| Crystal | Symmetry | System | Functional | Remark | Result |
|---|---|---|---|---|---|
| tetragonal Au6GeSO8 | I4_1/amd, no. 141 | - | PBEsol | - | atomic volume 14 Å³ per atom |
| trigonal Co3CuAl2 | P3m1, no. 156 | at 1.5 GPa | PBEsol | - | change in cell volume -0.893 % |
| tetragonal Mg4Sc5Ni | P4/mmm, no. 123 | - | MACE-MPA-0 (machine-learned potential) | - | compression modulus 52 GPa |
| Sr2PdLiAs2 | P-6m2 | - | PET-MAD-S 1.6 (machine-learned potential) | without LO-TO splitting | highest-frequency Γ mode without LO–TO splitting 407 cm-1 |
| gamma-Ti3O5 | - | - | WC | - | density of states N(E) averaged over approximately EF ± 0.4 eV 0.720 states/eV per atom |
| rhombohedral HfTi2Cr2N5 | R3m, no. 160 | +2.4% biaxial strain in the (0001) plane | HSE12 | - | density of states N(E) averaged over approximately EF ± 0.2 eV 0.130 states/eV per atom; spin polarisation near the Fermi level -27.96 %; maximum site-projected spin moment 2.636 μB; elastic strain energy 20.04 meV atom⁻¹; direction-averaged in-plane stress σip (positive for tension) 13.52 GPa |
| tetragonal LaCoPtSi2 | P4/nmm, no. 129 | no spin | HSE06 | - | calculated Eg 0.0 eV |
| monoclinic AlPSe | P2_1/m, no. 11 | - | LDA | - | atomic volume 24 Å³ per atom |
| tetragonal Ni2FeCo | I-4m2, no. 119 | - | PBEsol | - | magnetic moment per atom 1.3 μB/atom |
| monoclinic Cd2HgZnS4 | Pm, no. 6 | Pm order with 46% unlike pairs | WC | - | calculated Eg 1.0 eV |
| WNi4Al3 | I4/mmm | -1% uniaxial strain along [001] | r2SCAN | - | atomic volume 12 Å³ per atom |
| monoclinic Na2ScCrSe4 | P2/m, no. 10 | spins up-up-down | B1WC | - | maximum site-projected spin moment 3.059 μB; ΔE relative to the FM-initialised state 13.02 meV per Cr atom |
| trigonal Pt3CuAl2 | P3m1, no. 156 | on the lattice of Ni3CuAl2 | HSE06 | - | calculated Eg 0.0 eV |
| tetragonal Ba2Fe2OSe2Cl2 | I4/mmm, no. 139 | - | PBEsol | - | atomic volume 21 Å³ per atom |
| rhombohedral Ga3N2P | R32, no. 155 | - | HSE12s | - | calculated Eg 2.9 eV |
| tetragonal Na4NpO5 | I4/m, no. 87 | - | SevenNet-0 (machine-learned potential) | - | compression modulus 47 GPa |
| monoclinic Ag2CdSiSSe3 | Cm, no. 8 | - | GAM | - | E_form -0.3 eV per atom |
| orthorhombic Al3BN4 | Imm2, no. 44 | - | PET-OMat-S (machine-learned potential) | - | E_form -1.0 eV per atom |
| orthorhombic TaMoMn | Imma, no. 74 | - | SevenNet-l3i5 (machine-learned potential) | - | lowest ω_opt(Γ) (< 0 if imaginary) 83.67 cm-1 |
| rhombohedral Cs6BiSbSe6 | R3m, no. 160 | - | PET-OMAD-S (machine-learned potential) | - | lowest ω_opt(Γ) (< 0 if imaginary) 20.39 cm-1 |
| monoclinic HfNb3Pt4Si4 | Pm, no. 6 | - | PET-OMat-S (machine-learned potential) | - | compression modulus 209 GPa |
| monoclinic LaLuO3 | P2/c, no. 13 | - | HSE06 | - | average electron effective mass 1.45 m_0 |
| hexagonal SrPtO3 | P6_3/mmc, no. 194 | - | PBEsol | - | lowest ω_opt(Γ) (< 0 if imaginary) -67.54 cm-1; direction-averaged optical dielectric constant 5.210; directionally averaged long-wavelength refractive index 2.282 |
| A15 Ti3Ir | - | - | GAM | doubtful: the cell is unstable against strain in DFT | compression modulus 157 GPa |